r2SCAN+SOC predicts that orthorhombic ordered InP0.75Sb0.25 (space group Pmm2) has a calculated band gap of 0.25 eV.
WC gives tetragonal ordered Al0.5In0.5N (space group P-4m2) (+3% strain along the [100] axis, no transverse cell relaxation) a calculated band gap of 0.87 eV. In experiments on Al0.5In0.5N (alloy, wurtzite, P63mc), the optical gap is 2.56 eV (film, sputtered on sapphire, degenerate n-type 10^20-10^21 cm-3, Burstein-Moss shifted).